{"compound": "W3Au", "space_group": "Fm-3m", "method": "r2SCAN", "remark": "doubtful: the cell and its end members may not have kept one structure", "mixing enthalpy (reference states: W and Au, both in space group Im-3m) [meV per atom]": 595.9}
{"compound": "WAu3", "space_group": "Fm-3m", "method": "PBEsol", "remark": "doubtful: the cell and its end members may not have kept one structure", "mixing enthalpy (reference states: W and Au, both in space group Im-3m) [meV per atom]": 500.6}